Simulation summary

- zinc-blende AlAs (F-43m), Al on As's site, charge -2, atom: Al with 4 Al at 2.44 to 2.45 Å, part of the defect: r2SCAN ΔSCF (remark: such values missed their lab check, which had only other elements) binding-energy shift of the Al 2p photoemission peak from its position in the defect-free material -4.22 eV, initial-state term of ΔEB(Al 2p) (defective minus perfect crystal) -3.93 eV, final-state contribution to the Al 2p core-level shift relative to the perfect crystal -0.29 eV
- Al₂O₃ on (0001)-oriented GaN, Al atom (bonded to 4 O at 1.69 to 1.84 Å; 2.3 Å from the defect's centre; 1.8 Å into the amorphous Al2O3 from the interface at the Ga face (0001) of GaN) at an O vacancy (charge +2; 0.8 Å into the amorphous Al2O3 from the interface at the Ga face (0001) of GaN) in a stack: PBEsol ΔSCF on HSE06 geometries (remark: atoms' shifts narrowly missed their lab check; one small model of the interface; the glass has partly ordered; includes a wider rearrangement of the stack; the frozen core made Al's shifts 12% off in test molecules) Al 2p core-level shift relative to the same atom in the defect-free structure 0.82 eV, Al 2p binding-energy shift excluding final-state screening, vs. the same atom with no defect 0.75 eV, final-state contribution to the Al 2p core-level shift relative to the same atom without the defect 0.07 eV
- sapphire (alumina), P dopant on an Al site, charge +2, atom: Al with 6 O at 1.81 to 2.24 Å, 3.6 Å from the defect: r2SCAN ΔSCF (remark: such values missed their lab check, which had only other elements) binding-energy shift of the Al 2p photoemission peak from its position in the defect-free material 0.83 eV, initial-state term of ΔEB(Al 2p) (defective minus perfect crystal) 0.81 eV, final-state contribution to the Al 2p core-level shift relative to the perfect crystal 0.02 eV
- cubic indium oxide, Al dopant on an In site next to a N dopant on an O site, charge +1, on the In site with 6 O at 2.13 to 2.23 Å, atom: Al with 1 N at 1.93 Å and 5 O at 1.94 to 2.01 Å, part of the defect: r2SCAN ΔSCF (remark: such values missed their lab check, which had only other elements) ΔEB(Al 2p) relative to Al_In (q = 0) 0.26 eV, initial-state contribution to the Al 2p core-level shift relative to substitutional Al on the In site in charge state 0 0.29 eV, final-state component of the Al 2p CLS (vs. Al_In with q = 0) -0.03 eV
- amorphous Al₂O₃ on an amorphous SiO₂ substrate, Al atom (bonded to 3 O at 1.79 to 1.88 Å and 1 Al at 2.60 Å; 1.5 Å from the defect's centre; 4.3 Å into the amorphous Al2O3 from the interface) at an O vacancy (charge -2; 4.4 Å into the amorphous Al2O3 from the interface) in a stack: PBEsol ΔSCF on HSE06 geometries (remark: atoms' shifts narrowly missed their lab check; one small model of the interface; includes a wider rearrangement of the stack; the frozen core made Al's shifts 12% off in test molecules) Al 2p core-level shift relative to the same atom in the defect-free structure -1.26 eV, Al 2p binding-energy shift excluding final-state screening, vs. the same atom with no defect -0.58 eV, final-state contribution to the Al 2p core-level shift relative to the same atom without the defect -0.68 eV
- Al₂O₃ layer on the (001) surface of silicon, Al atom (bonded to 6 O at 1.85 to 2.10 Å; 6.2 Å into the amorphous Al2O3 from the interface) in a stack: HSE06 ΔSCF (remark: atoms' shifts narrowly missed their lab check; one small model of the interface; the frozen core made Al's shifts 12% off in test molecules) core-level shift (CLS) of Al 2p from its mean binding energy at interior sites of the amorphous Al₂O₃ -0.24 eV
- Al2O3 on Al0.25Ga0.75N(0001), Al atom (bonded to 3 N at 1.89 to 1.98 Å and 1 Ga at 2.68 Å; 1.8 Å from the defect's centre; 6.2 Å into the Al0.25Ga0.75N from the interface at the Ga face (0001) of Al0.25Ga0.75N) at an N vacancy (charge -1; 6.1 Å into the Al0.25Ga0.75N from the interface at the N face (000-1) of Al0.25Ga0.75N) in a stack: HSE06 ΔSCF (remark: atoms' shifts narrowly missed their lab check; one small model of the interface; the glass has partly ordered; the frozen core made Al's shifts 12% off in test molecules) Al 2p binding energy minus its average over interior sites of the Al₀.₂₅Ga₀.₇₅N without the defect -0.65 eV
- amorphous Al₂O₃ on an amorphous InGa₃Zn₂O₈ substrate, Al atom (bonded to 5 O at 1.82 to 1.97 Å; 4.7 Å into the amorphous Al2O3 from the interface) in a stack: r2SCAN ΔSCF on HSE06 geometries (remark: atoms' shifts narrowly missed their lab check; one small model of the interface; the frozen core made Al's shifts 12% off in test molecules) core-level shift (CLS) of Al 2p from its mean binding energy at interior sites of the amorphous Al₂O₃ -0.23 eV